Calculated properties

r2SCAN molecular dynamics run on reconstructed clean m-HfO2(001) surface, subsequently with O exchanged for 2 F (0.9 per nm²), recoil ejection of F from the surface, kick along the outward normal to the F atom, which has 2 F-Hf bonds to the surface and is outermost, 1.06 nm² cell at 0 K, one trajectory after a recoil of 8.717 eV (remark: the fragment may still share charge with the slab where its flight was stopped) finished: instantaneous restoring force experienced by F at time 55.91 fs = 0.37 eV/Å
r2SCAN molecular dynamics run on initially clean Ge(100)-p(2×2) (asymmetric dimers) with 12.5 F/nm² added, recoil ejection of F from the surface, kick along the outward normal to the F atom, which has 1 F-Ge bond to the surface and is outermost, 1.28 nm² cell at 0 K, one trajectory after a recoil of 5.395 eV finished: instantaneous restoring force experienced by F at time 7.74 fs = 3.99 eV/Å, instantaneous restoring force experienced by F at time 17.82 fs = 2.74 eV/Å, instantaneous restoring force experienced by F at time 31.9 fs = 1.09 eV/Å, instantaneous restoring force experienced by F at time 47.17 fs = 0.46 eV/Å, instantaneous restoring force experienced by F at time 70.05 fs = 0.14 eV/Å
r2SCAN molecular dynamics run on MgO(100) slab, bare before O was replaced by 2 F at 2.8 per nm², recoil ejection of F from the surface, kick along the outward normal to the F atom, which has 4 F-Mg bonds to the surface and lies 2.01 Å below the highest atom, 1.41 nm² cell at 0 K, one trajectory after a recoil of 17.41 eV finished: instantaneous restoring force experienced by F at time 4.09 fs = 3.61 eV/Å, instantaneous restoring force experienced by F at time 8.42 fs = 7.11 eV/Å, instantaneous restoring force experienced by F at time 12.45 fs = 6.79 eV/Å, instantaneous restoring force experienced by F at time 17.79 fs = 3.09 eV/Å, instantaneous restoring force experienced by F at time 24.25 fs = 2.20 eV/Å, instantaneous restoring force experienced by F at time 29.97 fs = 1.98 eV/Å